Computed values

1. gaseous TiHF, name: fluorohydridotitanium: G0W0@ωB97X-D3(BJ)//ωB97X-D3(BJ) (remark: not checked against measurements) binding energy of occupied level 1, counted from the highest, with levels of like energy grouped 7.8 eV, binding energy of occupied level 2, counted from the highest, with levels of like energy grouped 8.9 eV, binding energy of occupied level 3, counted from the highest, with levels of like energy grouped 10.3 eV, binding energy of occupied level 4, counted from the highest, with levels of like energy grouped 10.4 eV, binding energy of occupied level 5, counted from the highest, with levels of like energy grouped 14.3 eV, binding energy of occupied level 6, counted from the highest, with levels of like energy grouped 14.8 eV
2. o-HfO2 (Pca2_1), yttrium-yttrium pair (Y_Hf–Y_Hf), charge -1, spin 1/2, about C1 symmetry, nucleus: Y with 7 O at 2.19 to 2.33 Å, part of the defect, 3.86 Å from the atom with the most spin: HSE06 (remark: this charge is never the stable one; the electron may be partly the host's own; the isotropic part lacks core polarization) isotropic hyperfine constant a of yttrium-89 0.47 MHz, Y-89 axial HFCC b (A∥ = a_iso + 2b) -0.04 MHz
3. 2H-MoSe2 (P6_3/mmc), cerium substituting for molybdenum (Ce_Mo): r²SCAN+rVV10 with HSE06 band edges (remark: not checked against measurements) ZPL for capture of a valence-band hole (initial charge state -2) 0.72 eV, reorganization energy for hole capture by the q = -2 defect 0.04 eV, photoluminescence linewidth at 300 K for recombination of a valence-band hole with the defect in charge state -2 0.10 eV
4. HF2⁻-induced splitting of the Si–N bond of the water-solvated silicon nitride cluster SiF3-NHSiH3, 6 additional explicit H₂O, etchant at 1 mol L⁻¹, associative reaction path: r²SCAN-D4/SMD//B3LYP-D4 (remark: this method missed its lab check) Gibbs free energy of TS4 (Si–F bond formation) relative to the separated reactants at 25 °C 12.6 kJ mol⁻¹, G(INT4, adduct) − G(separated reactants) at 25 °C -48.1 kJ mol⁻¹, relative Gibbs free energy of TS5 vs. separated reactants (Si–N cleavage with H transfer, 25 °C) -26.8 kJ mol⁻¹, Gibbs energy ΔG of the post-reactive complex relative to the reactants at infinite separation (25 °C) -51.2 kJ mol⁻¹
5. a-In-Zn-O (cation ratio In:Zn = 5:1), O atom (bonded to 3 In; 3.03 Å from the defect) at two interstitial H from a split H2 (charge 0; as one H on metal and a hydroxyl; the metals nearest to either H are In at 1.8 Å, Zn at 2.3 Å, Zn at 2.4 Å, In at 2.8 Å and In at 2.8 Å): r2SCAN (remark: such values missed their lab check; a learned potential made the glass) ¹⁷O quadrupolar coupling constant C_Q 7.94 MHz, EFG asymmetry parameter η 0.31
6. amorphous In-Zn oxide (In:Zn = 1:2), O atom (bonded to 1 In and 3 Zn; 3.42 Å from the defect) at an O vacancy (charge +2; the missing O was bonded to 2 In and 2 Zn; nearest metals Zn at 2.1 Å, Zn at 2.3 Å, In at 2.4 Å, In at 2.4 Å and Zn at 2.8 Å): r2SCAN (remark: such values missed their lab check; a learned potential made the glass; includes a lasting rearrangement of the glass) ¹⁷O quadrupolar coupling constant C_Q -1.85 MHz, EFG asymmetry parameter η 0.85
7. clean rutile SnO2(110) surface, etch step Br2(g) → Br (on 1 O) + Br (on 1 Sn) (Br2 breaking its Br-Br bond), 1.29 nm² supercell: HSE06-D3(BJ)//r²SCAN+rVV10 (remark: may be too low, as electrons may enter the slab's coarsely sampled conduction band; sensitive to the slab's thickness) calculated transition-state bandgap of the thin slab with surface states 1.06 eV
8. the aqueous cleavage of the Si-H bond of SiH2(OH)-H by OH⁻, 3 further explicit waters, etchant at 1 mol/L, an alternative to the lowest path found, associative path: ωB97M-V/SMD//B3LYP-D4 (remark: this method missed its lab check) Gibbs free energy barrier at 25 °C (largest rise from the reactants or any preceding minimum) 64.9 kJ mol⁻¹